Calculated properties

amorphous In-Ga-Zn oxide (In:Ga:Zn = 1:1:4), Ga atom (neighbours O at 1.81, 1.87 and 1.89 Å; H at 1.53 Å; nearest metal Ga at 3.04 Å; 1.53 Å from the defect) at interstitial H (charge -1; as H on metal; nearest metals Ga at 1.5 Å, In at 2.3 Å, Zn at 2.5 Å, Zn at 2.5 Å and Zn at 3.1 Å) by r2SCAN (remark: not checked against measurements; a learned potential made the glass; usually not the lowest form at this charge; includes a lasting rearrangement of the glass; without the cell's charged background, about 0.2 eV higher per unit of positive charge; with the core hole its sign may differ) -> Ga 1s binding energy shift without final-state effects, relative to the Ga average in the defect-free film -0.20 eV, ΔE_B(Ga 1s, initial state) with respect to the same site in the defect-free cell -0.14 eV
PH3 on α-cristobalite SiO2(101) with 4.9 single silanols per nm², coverage 0.61 per nm², intact by r2SCAN+rVV10 -> adsorbate net charge from Bader analysis 0.05 e, vacuum level shift upon adsorption -0.22 eV
amorphous Al2O3 film surface with an areal OH density of 7.2/nm², reaction OH* + pyrrole → NC4H4* + H2O, 1.11 nm² cell by r2SCAN+rVV10 (remark: one patch of a glass that a learned potential made; other bonds change too; the slab has a lower form) -> d_TS(H–O) of the bond formed in the reaction 1.16 angstrom, d_TS(Al–N) of the bond formed in the reaction 2.13 angstrom, N–H separation at the saddle point for the bond that breaks 1.39 angstrom, Al–O separation at the saddle point for the bond that breaks 1.93 angstrom, lower bound on ν_imag of the transition state 484 cm^-1, zero-point vibrational energy (ZPVE) correction to the transition-state energy vs separated reactants -0.04 eV
bare β-Ga2O3(010), reaction HfCl4 → HfCl3* + Cl* (dissociative adsorption), 1.37 nm² cell by rev-vdW-DF2//r2SCAN+rVV10 (remark: r2SCAN+rVV10 missed its lab check on barriers) -> ΔE‡ (from the adsorbed state) 0.19 eV, E_TS − E(separated reactants) -3.17 eV, activation energy of the reverse reaction 0.35 eV